crystal & space group & case & functional & remark & result \\
\hline
low-density a-InGaZnO4 (ρ = 5.53 g/cm³) & - & O atom (neighbours Zn at 1.87 Å (which has 4 O), In at 2.06 Å (5 O), In at 2.13 Å (6 O)), defect-free, quenched sample 2, 1 eV broadening, energy scale calibrated to ZnO's measured peak & r²SCAN with half a core hole & such values missed their lab check; a learned potential made the glass & oxygen K-edge XAS onset (0.25 Mb cross-section threshold) 531.49 eV; centre of gravity of the oxygen K-edge X-ray absorption spectrum over 528–548 eV 538.46 eV; O K-edge XAS peak position (1st of 3 peaks) 534.2 eV; O K-edge NEXAFS peak energy (2nd peak out of 3) 537.4 eV; O K-edge XANES peak position (peak 3 of 3) 539.4 eV \\
GaIr5Mg2B2 & P4/mbm, #127 & r2SCAN structure & LAK + Boltzmann transport with a constant relaxation time & the same calculation in r2SCAN missed its lab check on Hall coefficients for a constant mean free path & normal Hall coefficient at 295 K (low field along a, negative for n-type conduction) 2.62 ×10⁻¹⁰ m³/C; 295 K low-field ordinary Hall coefficient (B along c, electrons negative, holes positive) 3.36 ×10⁻¹⁰ m³/C; ordinary R_H at 295 K (low-field limit, directional average, negative if electron-like) 2.87 ×10⁻¹⁰ m³/C \\
tetragonal RuTa & - & r2SCAN structure & PBEsol + Boltzmann transport with a constant mean free path & not checked against measurements; the lattice has imaginary phonons at 295 K in one or more functionals & three-axis average of the transverse orbital MR at a field-mean free path product of 100 T nm 0.52 %; three-axis average of the transverse orbital MR at a field-mean free path product of 1000 T nm 20 %; ordinary (orbital) longitudinal magnetoresistance averaged over three axes at a field–mean-free-path product of 100 T nm 0.23 %; ordinary (orbital) longitudinal magnetoresistance averaged over three axes at a field–mean-free-path product of 1000 T nm 7.5 % \\
m-hafnium oxide & - & H–vacancy complex (H_i–V_O), charge -2, at a 4-fold site of O, C1 symmetry, local vibrational mode: the 2nd highest of 3 & DFT (r2SCAN) & - & harmonic frequency shift on replacing the defect's hydrogen with deuterium -332.9 cm⁻¹; ν(H)/ν(D) (harmonic, H → D at the defect) 1.377; change in harmonic vibrational frequency on ¹⁸O labelling of one ¹⁶O lying 2.23 Å from the H of the defect -1.5 cm⁻¹ \\
CaNi2Si & P63/mmc & (10-11) top surface, current in that plane and perpendicular to [-12-10], single crystal with fully diffuse surfaces & r²SCAN + a Boltzmann size-effect model & not checked against measurements; its bulk resistivity comes from a calculation that missed its lab check & electrical resistivity at T = 295 K for a square cross-section interconnect line with 5 nm width 142 μΩ·cm; electrical resistivity at T = 295 K for a square cross-section interconnect line with 10 nm width 87.1 μΩ·cm; electrical resistivity at T = 295 K for a square cross-section interconnect line with 20 nm width 60.1 μΩ·cm \\
clean Cu(111) surface & - & methoxo(methyl)bis(methylcyclopentadienyl)hafnium adsorbed on a full inhibitor layer of butanethiol (bound by BuSH → C4H9S* + ½ H2; 6.1 per nm²), 1.48 nm² cell & r²SCAN+rVV10 & - & closest-contact distance r_min from adsorbate H to inhibitor H 2.32 Å; vertical distance of the precursor's Hf above the undisturbed layer's highest heavy atom 4.4 Å; q_Bader of the adsorbed molecule 0.00 e \\
ZrO2/SiO2 on Si(001) & - & Zr atom (bonded to 5 O at 1.96 to 2.19 Å; 0.7 Å into the amorphous SiO2 from the SiO2/ZrO2 interface nearest the channel's upper face) in a stack & r²SCAN ΔSCF on HSE06 geometries & atoms' shifts narrowly missed their lab check; one small model of the interface; a final state kept from drawing electrons into an empty level; includes this model's interface dipole & core-level shift (CLS) of Zr 3d from its mean binding energy at interior sites of the amorphous ZrO2 0.65 eV \\
(10-10)-oriented wurtzite ZnO with 3.0 HF/nm² adsorbed on a previously adsorbate-free surface & - & reaction HF(g) → HF(surface, split or whole), 1.34 nm² cell & HSE06//r²SCAN+rVV10 & not checked against measurements & average ΔE of reaction over the coverage range from zero to the present coverage -1.57 eV; mean energy of reaction for raising the coverage from 1.5 per nm² to this value -1.54 eV \\
amorphous-phase CaMgSi2O6 & - & reaction Si-O + H2O → Si-OH + H-O of one molecule with one Si-O bond, at one 1.91 Å bond picked for a low product, with the attacked Si bonded to 5 O, and the leaving O to 2 Si and 1 Mg at angles of 93° and 138° to the bond & r²SCAN+rVV10 & barely checked against measurements; a learned potential made the glass; other bonds change too; probably about 0.2 eV too low, to judge by coupled cluster on molecules; the search is unsure in glasses with a metal; the highest of 2 saddles; includes the molecule's move from another atom, where it may react more easily & barrier height from the molecule's lowest-energy configuration adjacent to the bond 1.00 eV \\
interstitial C at the asymmetric 53° (12 -10 -2 3)/(-4 -6 10 13) grain boundary in hcp Ru & - & site ranked 24 of 123 from the most stable by a learned potential, 0.77 solute atoms per nm² & r²SCAN + Landauer transport & this method missed its lab check on pure metals' clean boundaries & ΔRA relative to the clean boundary 0.019 fΩ m²; areal resistance 0.805 fΩ m²; mean grain-boundary reflection probability for electrons from the (12 -10 -2 3) grain 52.5 %; mean grain-boundary reflection probability for electrons from the (-4 -6 10 13) grain 59.6 %; specific Landauer conductance (per unit area) 0.6963 ×10¹⁵ S/m² \\
monoclinic gallium oxide & - & N–C complex (N_O–C_O), charge -1, on the O site with 3 Ga at 1.84 to 1.94 Å, atom: Ga with 1 C at 1.97 Å and 5 O at 1.97 to 2.25 Å, 2.0 Å from the defect & DFT (r2SCAN) & - & ground-state Bader charge of Ga 1.77 e; defect-induced change in the Bader charge on gallium -0.23 e \\
amorphous SiO2 with 4.1 OH per nm² & - & band of the antisymmetric C-H stretch of CH3 bonded to N (mixed with the antisymmetric C-H stretch of CH3 bonded to Si; the higher in wavenumber of 2 such; 2 modes per cell) at the reacting site after the step O-H* + SiMe3(NMe2) → O-SiMe2(NMe2)* + CH4, 1.5 nm² cell & r²SCAN+rVV10 & such values missed their lab check in r2SCAN+rVV10; one small patch, and a learned potential made the glass; noisy force constants; the product may have lower forms & intensity-weighted average harmonic wavenumber 3114 cm⁻¹; anharmonicity-corrected wavenumber (Morse model) 2985 cm⁻¹; harmonic vibrational frequency upon H-to-D isotopic substitution 2308 cm⁻¹ \\
the reaction CH3C(O)NCH* → CH3C(O)NC* + H* on Rh(111) & - & - & rev-vdW-DF2 & not checked against measurements & reaction energy with each species adsorbed separately -0.34 eV \\
Ti5Si3 & P63/mcm & Ta migration by the vacancy mechanism, on Ti's site, paired with a vacancy of Ti & PBEsol on r²SCAN geometries & not checked against measurements; activation energies built on it missed their lab check & diffusion barrier along [001] 3.11 eV; upper limit on the migration energy for diffusion in all three dimensions 3.86 eV; energy of the highest solute–vacancy exchange transition state above the lowest-energy solute–vacancy pair 2.10 eV \\
Σ5 (001) twist grain boundary in rock-salt TaC & - & - & PBEsol+SOC + Landauer transport & the same calculation in r2SCAN missed its lab check on pure metals' clean boundaries & areal resistance 2.14 fΩ m²; R̄ 66.7 %; specific Landauer conductance (per unit area) 0.3122 ×10¹⁵ S/m² \\
C & Fd-3m & C vacancy at the perfect 60° dislocation, Burgers vector 1/2⟨110⟩, line along ⟨110⟩, glide plane (111), core structure: glide set, with a 5/7 ring and its core atoms paired along the line, one defect per 10.1 Å of line & dielectric-dependent r²SCAN hybrid on r²SCAN geometries & the same calculation in r2SCAN missed its lab check in Si & binding energy to the dislocation (positive = attractive) for a mid-gap Fermi level, charge state 0 at the core and -1 in the bulk 4.28 eV \\
Al2O3 film on a cation-terminated (001) In0.5Ga0.5As substrate & - & O atom (bonded to 2 Al at 1.75 Å and 1 In at 2.15 Å; 1.3 Å into the amorphous Al2O3 from the interface) in a stack & PBEsol ΔSCF on HSE06 geometries & atoms' shifts narrowly missed their lab check; one small model of the interface; the alloy is an ordered stand-in & core-level shift (CLS) of O 1s from its mean binding energy at interior sites of the amorphous Al2O3 -0.61 eV; O 1s binding-energy shift in the initial-state approximation, referenced to the mean line inside the amorphous Al2O3 layer 0.08 eV; ΔBE(O 1s) from final-state screening (vs. a-Al2O3 interior average) -0.69 eV \\
1H-NbS2 monolayer, free-standing, with one top-side S point vacancy and one Mn atom & - & at the transition state for passing through & rev-vdW-DF2 & - & E_def(sheet) 3.40 eV \\
amorphous TiO2 with 4.1 OH per 100 Å² of surface & - & HfCl4 adsorbed on a full inhibitor layer of (dimethylamino)trimethylsilane (bound by SiMe3(NMe2) + H* → SiC3H9* + C2H7N; 3.4 per nm²), 1.46 nm² cell & transition-state theory on ωB97M-V//r²SCAN+rVV10 & not checked against measurements; it binds more strongly between the inhibitors; one patch of a glass that a learned potential made; rates may be too high at low temperature; with estimated vibrations & log10 of the first-order rate constant for molecular desorption in s⁻¹ at 150 °C 11.9; log10 of the first-order rate constant for molecular desorption in s⁻¹ at 250 °C 12.8 \\
Cu2O(100) with 5.6 bridging OH per nm² (a model of copper's native oxide) & - & reaction C4H9S* + H2 → BuSH + H* at a full inhibitor layer of butanethiol (bound by BuSH + OH* → C4H9S* + H2O; 5.6 per nm²), 1.43 nm² cell & r²SCAN+rVV10 & this method missed its lab check on layers' densities and losses & ΔE_rxn (separated reactants → adsorbed products) 1.14 eV; energy of the separated products relative to the separated reactants 1.47 eV; energy of desorption of the volatile product 0.32 eV \\
gas-phase reaction LaCp3 + NH3 → LaCp2(NH2) + CpH & - & - & PBE0-D3(BJ) & - & absolute wavenumber of the transition state's imaginary normal mode 442 cm⁻¹; breaking N-H bond length in the transition state 1.666 Å; breaking La-C bond length in the transition state 3.099 Å; forming C-H bond length in the transition state 1.230 Å; forming La-N bond length in the transition state 2.386 Å \\
C2H8NO monocation in an aqueous medium & - & singlet, protonated at alcohol O and amine N; ligand, in any protonation state: ethanolamine & ωB97M-V/SMD//B3LYP-D4 with no outer waters & - & HOMO energy -10.752 eV; LUMO energy (may be a diffuse state) 1.036 eV; solvation free energy (continuum model) -308.7 kJ mol⁻¹; electric dipole moment μ (centre-of-mass origin) 6.17 D \\
the reaction CCH2CH2CHCCH2CHC* → CCH2CH2CCCH2CHC* + H* on Ir(211) & - & - & r²SCAN+rVV10//rev-vdW-DF2 & the same calculation in rev-vdW-DF2 missed its lab check & activation energy (E_a) relative to the adsorbed reactant state 0.95 eV \\
Ta(HI)(NH) adsorbate on an ε-TaN(10-11) slab with N termination & - & - & RPBE//rev-vdW-DF2 & the same calculation in rev-vdW-DF2 missed its lab check & formation energy (reference phases: Ta(s), HI(g), NH3(g), H2(g)) -0.61 eV \\
protolytic elimination of HF from RhF6 + N2H4 to form Rh(NH2NH)F5 in the gas phase & - & - & PW6B95-D3(BJ)//ωB97X-D3(BJ) & the same calculation in ωB97M-V missed its lab check on transition metals' reaction enthalpies; a species has a lower, rearranged form; a species is a high-lying quartet, not what would really form & molar reaction enthalpy Δ_rH at T = 298 K -300.7 kJ mol⁻¹ \\
H_i in a-In2O3 & - & Fermi level at the conduction band minimum, against ½H2 & DD-PBE0 & a learned potential made the glass; not checked against measurements & inter-sample standard deviation of the defect formation energy at its most stable site, charge +1 0.10 eV; σ(E_f) across samples (lowest-energy site, q = -1, only the hydride for q = -1) 0.25 eV \\
gaseous Al2(NHtBu)2Cl4 in the saturated vapor over solid Al2(NHtBu)2Cl4 & - & molecular crystal, space group P21/c, 2 formula units per primitive cell, hypothetical packing copied from the Ga analogue & PBE0-D4//rev-vdW-DF2 & the same calculation in rev-vdW-DF2 missed its lab check on differences between like compounds; melting and decomposition are ignored; this method overstates metal-organics' vapor pressures, on average over tenfold; a very soft mode may overstate the entropy and pressure & vapour-phase mole fraction at the temperature where the vapour pressure reaches 1 Torr 1 \\
aluminum arsenide & - & Co interstitial & hybrid DFT (HSE06) & - & minimum Co–Al interatomic distance in charge state +1 2.54 Å; minimum Co–Al interatomic distance in charge state 0 2.52 Å \\
bare rutile SnO2(110) & - & top Sn atom (originally bonded to 5 O) carrying 4 HCOO (the surface has 4 H on its O atoms), 1.29 nm² cell & r²SCAN+rVV10 & a state may be metastable; sensitive to the slab's thickness & Bader charge q of the tin atom 2.62 e; total Bader charge on the ligands -2.75 e; Δz of the Sn atom (positive outward) 2.05 Å; shortest surface bond of the Sn atom 2.15 Å; CN of Sn to the surface (remaining bonds, excluding ligands) 3 \\
TiO2 (brookite, 8 f.u.) with Sr-for-Ti substitution (×1) and O vacancy (×1) & - & lowest arrangement found, stress-free & DFT (LDA) & the same calculation in r2SCAN+rVV10 missed its lab check; the brookite cell is partly reconstructed; these methods wrongly put other TiO2 phases below rutile; the brookite cell's phonons weren't tested & relative energy (rutile = 0) -60.3 meV per formula unit \\
single Zn atom on freestanding monolayer 1H-MoSe2 with one Mo and three adjacent Se atoms removed from the upper face & - & where it lands from above & r²SCAN+rVV10 & - & net atomic charge of Zn from Bader analysis 0.44 e; Hirshfeld spin population of Zn, N↑ − N↓ 0.00 μ_B; spin moment of the whole cell (N↑ − N↓) 0 μ_B; nearest-neighbor Zn–Se distance 2.44 Å; nearest-neighbor Zn–Mo distance 2.77 Å \\
O vacancy near the interface of SiO2-on-Si(001) (structure model 2) & - & 0.2 Å into the amorphous SiO2 from interface 1, at a site bonded to 2 Si & hybrid DFT (HSE06) & one site in one model; one charge is only metastable; not converged with the cell's size; this method missed its lab check & thermodynamic charge-state transition energy (+2/+1) from the top of the silicon valence band -0.23 eV; (+2/+1) charge transition level below the CBM of Si 1.35 eV; thermodynamic transition level ε(+2/+1) relative to the valence band maximum of amorphous SiO2 3.54 eV; separation between the amorphous SiO2 conduction-band edge and the +2/+1 trap level, E_C − E_t 3.94 eV; thermodynamic charge-state transition energy (+2/0) from the top of the silicon valence band -1.12 eV; (+2/0) charge transition level below the CBM of Si 2.25 eV \\